Calculated properties

According to PET-OMat-S (machine-learned potential), Hf2ZrGa3Al6 in Fmmm, #69 (under 4 GPa) has a V/N of 16.8 Å³/atom. At the DFT (PBEsol) level, MgSnO3 in Pm-3m shows a V/N of 12.7 Å³/atom. At the DFT (r2SCAN) level, TaRuIrAl in Pmmm shows a V/N of 14.8 Å³/atom. At the PET-OMat-S (machine-learned potential) level, V4NbC4 in I4/m, #87 shows a V/N of 10.5 Å³/atom.